Simulation summary

RPBE gives Ta diffusion within the Σ5 symmetric tilt grain boundary with (210) boundary plane and [001] tilt axis in fcc Cu (remark: the same calculation in r2SCAN missed its lab check; may depend on the cell's width) a migration energy of the Ta–vacancy pair on Cu sites along [001] of 0.89 eV and a migration energy of the Ta–vacancy pair on Cu sites along [1-20] of 1.49 eV.